Calculated properties

We ran HSE06 on r²SCAN geometries on an O atom (bonded to 2 Ga and 2 Zn; to 2 Ga and 1 Zn without the defect; 2.74 Å from the defect) at interstitial H (charge -1; as a hydroxyl; nearest metals Ga at 2.3 Å, Zn at 2.4 Å, Ga at 2.6 Å, Ga at 3.1 Å and Zn at 3.2 Å) in amorphous oxide of Ga and Zn in the atomic ratio 5:1 (remark: such values missed their lab check; a learned potential made the glass; metals trap two of the electrons) and found that its electric quadrupole coupling constant C_Q of the O-17 nucleus is 5.16 MHz.

We ran HSE06 on r²SCAN geometries on an O atom (bonded to 3 Ga; 2.98 Å from the defect) at an O vacancy (charge 0; the missing O was bonded to 3 Ga; nearest metals Ga at 1.5 Å, Ga at 1.7 Å, Ga at 2.5 Å, Ga at 3.3 Å and Ga at 3.5 Å) in non-crystalline In–Ga–Zn oxide with [In]:[Ga]:[Zn] = 1:4:1 (remark: such values missed their lab check; a learned potential made the glass) and found that its electric quadrupole coupling constant C_Q of the O-17 nucleus is 4.85 MHz.

We ran LAK on r²SCAN geometries on an O atom (bonded to 3 Ga; 2.67 Å from the defect) at interstitial H (charge -1; as H on metal; nearest metals Zn at 1.6 Å, Ga at 1.9 Å, Ga at 2.9 Å, Ga at 2.9 Å and Ga at 3.0 Å) in amorphous oxide of Ga and Zn in the atomic ratio 2:1 (remark: such values missed their lab check; a learned potential made the glass; usually not the lowest form at this charge) and found that its electric quadrupole coupling constant C_Q of the O-17 nucleus is 4.98 MHz.

When an O atom (bonded to 2 In and 2 Zn; 2.72 Å from the defect) at an O vacancy with one H 4.0 Å away (charge +1; as H on metal; the missing O was bonded to 1 In and 2 Zn; the metals nearest to the vacant site are Zn at 1.8 Å, In at 2.2 Å, Zn at 2.3 Å, In at 2.8 Å and Ga at 3.1 Å) in a-InGaZnO4 cooled at a rate of 270 × 10¹² K/s is calculated with DFT (r2SCAN) (remark: such values missed their lab check; a learned potential made the glass; includes a lasting rearrangement of the glass; the sign means little, as η is near 1), the electric quadrupole coupling constant C_Q of the O-17 nucleus is -2.27 MHz and the EFG asymmetry parameter η is 0.93.

We ran LAK on r²SCAN geometries on an O atom (bonded to 1 In and 3 Zn; 3.35 Å from the defect) at an O vacancy (charge 0; the missing O was bonded to 4 Zn; nearest metals Zn at 1.6 Å, Zn at 1.7 Å, Zn at 1.8 Å, Zn at 1.8 Å and Ga at 3.5 Å) in non-crystalline In–Ga–Zn oxide with [In]:[Ga]:[Zn] = 1:1:4 (remark: such values missed their lab check; a learned potential made the glass) and found that its electric quadrupole coupling constant C_Q of the O-17 nucleus is -2.68 MHz.

We ran HSE06 on r²SCAN geometries on an O atom (bonded to 1 Ga and 3 Zn; 3.60 Å from the defect) at interstitial H (charge +1; as a hydroxyl; nearest metals Zn at 2.3 Å, Ga at 2.5 Å, Ga at 2.6 Å, Zn at 2.7 Å and Ga at 3.1 Å) in non-crystalline In–Ga–Zn oxide with [In]:[Ga]:[Zn] = 1:3:6 (remark: such values missed their lab check; a learned potential made the glass) and found that its electric quadrupole coupling constant C_Q of the O-17 nucleus is -2.33 MHz.

We ran HSE06 on r²SCAN geometries on an O atom (bonded to 1 Ga and 3 Zn; 2.23 Å from the defect) at an O vacancy (charge +2; the missing O was bonded to 1 In and 3 Zn; nearest metals Zn at 1.9 Å, Zn at 2.1 Å, In at 2.5 Å, Zn at 2.6 Å and Zn at 3.1 Å) in non-crystalline In–Ga–Zn oxide with [In]:[Ga]:[Zn] = 2:1:3 (remark: such values missed their lab check; a learned potential made the glass) and found that its electric quadrupole coupling constant C_Q of the O-17 nucleus is -2.55 MHz.

When an O atom (bonded to 3 Ga at 1.82 to 1.96 Å) in amorphous Ga2O3 (a-Ga2O3) (no defects, quench #6) is calculated with r²SCAN with semicore states (remark: such values missed their lab check; a learned potential made the glass), the electric quadrupole coupling constant C_Q of the O-17 nucleus is 4.61 MHz.

When an O atom (bonded to 2 In and 1 Ga at 1.81 to 2.23 Å) in non-crystalline In–Ga–Zn oxide with [In]:[Ga]:[Zn] = 3:2:1 (no defects, quench #3) is calculated with r²SCAN with semicore states (remark: such values missed their lab check; a learned potential made the glass), the electric quadrupole coupling constant C_Q of the O-17 nucleus is 4.05 MHz.

When an O atom (bonded to 3 In at 2.05 to 2.20 Å) in amorphous oxide of In and Zn in the atomic ratio 5:1 (no defects, quench #5) is calculated with LAK on r²SCAN geometries (remark: such values missed their lab check; a learned potential made the glass), the electric quadrupole coupling constant C_Q of the O-17 nucleus is 4.33 MHz.

We ran r²SCAN with semicore states on an O atom (bonded to 4 In at 2.15 to 2.36 Å) in amorphous oxide of In and Ga in the atomic ratio 3:1 (no defects, quench #7) (remark: such values missed their lab check; a learned potential made the glass) and found that its electric quadrupole coupling constant C_Q of the O-17 nucleus is 2.32 MHz.

We ran HSE06 on r²SCAN geometries on an O atom (bonded to 1 Ga and 3 Zn; 3.26 Å from the defect) at an O vacancy (charge +2; the missing O was bonded to 4 Zn; nearest metals Zn at 2.2 Å, Zn at 2.5 Å, Zn at 2.6 Å, Ga at 3.3 Å and Ga at 3.6 Å) in non-crystalline In–Ga–Zn oxide with [In]:[Ga]:[Zn] = 1:1:2 (remark: such values missed their lab check; a learned potential made the glass) and found that its electric quadrupole coupling constant C_Q of the O-17 nucleus is 2.99 MHz.